| compound | system | theory | remark | O K-edge XAS onset shift vs. the same atom in the defect-free structure [eV] | O K-edge XAS spectral centroid relative to that of the same atom in the absence of the defect [eV] |
|---|---|---|---|---|---|
| amorphous InGaZnO4 of low density (4.75 g/cm³) | O atom (of a hydroxyl; neighbours Zn at 2.11 Å (which has 4 O), In at 2.24 Å (5 O), Zn at 2.25 Å (4 O); H at 0.975 Å; 0.98 Å from the defect) at interstitial H (charge +1; as a hydroxyl; nearest metals Zn at 2.4 Å, Zn at 2.4 Å, Ga at 2.7 Å, In at 2.9 Å and Zn at 3.4 Å) | LAK with a full core hole on r2SCAN geometries | such values missed their lab check; a learned potential made the glass | 2.04 | 0.60 |